DFT results

* LiRuF6 [P312], +3% biaxial strain in the (11-20) plane: HSE computed band gap 3.57 eV
* monoclinic strontium molybdenum fluoride SrMoF₆ [C2/m], under biaxial strain of -0.75% in the (100) plane: HSE (remark: doubtful) computed band gap 2.19 eV
* monoclinic ordered Sn₀.₂₅Si₀.₁₂₅Ge₀.₆₂₅ [Cm]: HSE computed band gap 0.36 eV
* monoclinic gadolinium tantalate [P2/c], under biaxial strain of +1% in the (001) plane: PBEsol+SOC computed band gap 3.25 eV
* TiAs2O6F2 [P-3]: DFT-LDA computed band gap 3.26 eV
* SrAuZn2Ga [Imm2], on the lattice of SrCuZn2Ga: HSE12+SOC computed band gap 0.00 eV
* trigonal TaSi₅C₆ [P3m1]: GFN1-xTB (tight binding) computed band gap 0.00 eV
* monoclinic PbHg₃TeSe₃ [Cm], fixed CdHg₃TeSe₃ cell: HSE computed band gap 1.37 eV
* rhombohedral titanium dibromide [R3m], fixed TiCl₂ cell: HLE17 computed band gap 0.48 eV
* tetragonal Fr₂AsOF₅ [I4mm]: DD-RSH-CAM computed band gap 8.77 eV
* zinc-blende magnesium selenide, (110)-plane biaxial strain: -2.25%, cell clamped out of plane: HSE computed band gap 3.79 eV [expt.: unstrained MgSe (zincblende, F-43m): band gap = 4.0 eV]
* rhombohedral indium telluride In₃Te₄ [R3̄m], under biaxial strain of +1% in the (0001) plane: r2SCAN+D3(BJ) computed band gap 0.00 eV
* TaBSe [R-3m]: HSEsol computed band gap 0.00 eV
* orthorhombic tungsten chromium boride WCrB₂ [Amm2]: HSE computed band gap 0.00 eV
* CoPtNi2 [F222]: r2SCAN+rVV10 computed band gap 0.00 eV
* trigonal Ge₂SSeTe₂ [P3m1], fixed Hf₂SSeTe₂ cell: DFT-LDA computed band gap 0.00 eV
* trigonal beryllium cadmium zinc telluride Be₂CdZn₃Te₆ [P3m1]: DD-r2SCANH computed band gap 2.55 eV
* trigonal K₃BrI₂ [P3̄m1]: PBEsol+D3(BJ) computed band gap 3.95 eV
* tetragonal yttrium cobalt silicide YCoSi [P4/nmm]: vdW-DF computed band gap 0.00 eV
* orthorhombic GaAl₃P₂As₂ [Pmm2]: RS-DDH computed band gap 2.15 eV
* orthorhombic yttrium ruthenium phosphide Y₂RuP [Amm2]: HSE computed band gap 0.00 eV
* orthorhombic indium monosulfide [Pnnm], under biaxial strain of -3% in the (010) plane: HSE (remark: doubtful: the result may owe much to the strain of another method's geometry) computed band gap 1.78 eV [expt.: unstrained InS (orthorhombic, Pnnm): band gap = 1.9 eV]
* monoclinic calcium tin oxide Ca₂Sn₃O₈ [C2/m], +2% [010] uniaxial strain: DD-r2SCANH computed band gap 5.65 eV
* orthorhombic Cu₂CdPbS₂Se₂ [Fmm2], fixed Cu₂CdVS₂Se₂ cell: HISS (remark: doubtful) computed band gap 0.75 eV